{"compound": "amorphous oxide of In and Ga in the atomic ratio 3:1", "system": "In atom (bonded to 6 O; 2.91 Å from the defect) at interstitial H (charge +1; as a hydroxyl; nearest metals In at 2.5 Å, In at 2.6 Å, In at 2.8 Å, In at 2.9 Å and In at 2.9 Å)", "method": "DFT-r2SCAN", "remark": "such values missed their lab check, which had only other elements; a learned potential made the glass", "¹¹⁵In quadrupole coupling C_Q (eQV_zz/h) [MHz]": 141, "electric-field-gradient (EFG) asymmetry η": 0.79}
{"compound": "amorphous form of In2O3", "system": "In atom (bonded to 5 O at 2.06 to 2.23 Å), defect-free, quenched sample 3", "method": "DFT-r2SCAN", "remark": "such values missed their lab check, which had only other elements; a learned potential made the glass", "¹¹⁵In quadrupole coupling C_Q (eQV_zz/h) [MHz]": 320, "electric-field-gradient (EFG) asymmetry η": 0.68}
{"compound": "a-In–Ga–Zn–O with cation ratio In:Ga:Zn = 10:1:1", "system": "In atom (bonded to 6 O; 2.65 Å from the defect) at interstitial H (charge -1; as a hydroxyl; nearest metals In at 2.4 Å, In at 2.5 Å, In at 2.6 Å, In at 2.9 Å and In at 3.1 Å)", "method": "HSE06 on r2SCAN geometries", "remark": "such values missed their lab check, which had only other elements; a learned potential made the glass; it may ionize in a larger cell; metals trap two of the electrons, and in HSE06 such forms are almost never as stable as charge +1", "¹¹⁵In quadrupole coupling C_Q (eQV_zz/h) [MHz]": 185}
{"compound": "a-In–Ga–Zn–O with cation ratio In:Ga:Zn = 1:2:1", "system": "In atom (bonded to 6 O; 3.00 Å from the defect) at interstitial H (charge +1; as a hydroxyl; nearest metals Ga at 2.4 Å, In at 2.6 Å, In at 2.7 Å, In at 2.9 Å and In at 3.0 Å)", "method": "LAK on r2SCAN geometries", "remark": "such values missed their lab check, which had only other elements; a learned potential made the glass", "¹¹⁵In quadrupole coupling C_Q (eQV_zz/h) [MHz]": -278}
{"compound": "a-In–Ga–Zn–O with cation ratio In:Ga:Zn = 2:1:1", "system": "In atom (bonded to 5 O; 2.74 Å from the defect) at interstitial H (charge +1; as a hydroxyl; nearest metals In at 2.6 Å, Ga at 2.6 Å, In at 2.7 Å, Ga at 2.8 Å and In at 2.8 Å)", "method": "DFT-r2SCAN", "remark": "such values missed their lab check, which had only other elements; a learned potential made the glass; the sign means little, as η is near 1", "¹¹⁵In quadrupole coupling C_Q (eQV_zz/h) [MHz]": -226, "electric-field-gradient (EFG) asymmetry η": 0.92}
{"compound": "a-In–Ga–Zn–O with cation ratio In:Ga:Zn = 3:1:1", "system": "In atom (bonded to 5 O; to 6 O without the defect; 2.63 Å from the defect) at an O vacancy (charge +2; the missing O was bonded to 3 In; nearest metals In at 2.6 Å, In at 2.6 Å, In at 2.7 Å, In at 3.1 Å and In at 3.5 Å)", "method": "HSE06 on r2SCAN geometries", "remark": "such values missed their lab check, which had only other elements; a learned potential made the glass", "¹¹⁵In quadrupole coupling C_Q (eQV_zz/h) [MHz]": 145}
{"compound": "low-density amorphous InGaZnO4 (5.24 g/cm³)", "system": "In atom (bonded to 5 O; to 6 O without the defect; 3.94 Å from the defect) at an O vacancy holding one H (charge -1; as H on metal; the missing O was bonded to 1 Ga and 2 Zn; nearest metals Zn at 1.6 Å, Ga at 1.7 Å, Zn at 2.1 Å, Zn at 2.8 Å and Zn at 3.7 Å)", "method": "LAK on r2SCAN geometries", "remark": "such values missed their lab check, which had only other elements; a learned potential made the glass; it may ionize in a larger cell; metals trap two of the electrons, and in HSE06 such forms are almost never as stable as charge +1; the sign means little, as η is near 1", "¹¹⁵In quadrupole coupling C_Q (eQV_zz/h) [MHz]": 317}
{"compound": "amorphous In-Ga-Zn oxide (In:Ga:Zn = 2:2:1)", "system": "In atom (bonded to 6 O at 2.11 to 2.34 Å), defect-free, quenched sample 7", "method": "LAK on r2SCAN geometries", "remark": "such values missed their lab check, which had only other elements; a learned potential made the glass", "¹¹⁵In quadrupole coupling C_Q (eQV_zz/h) [MHz]": 146}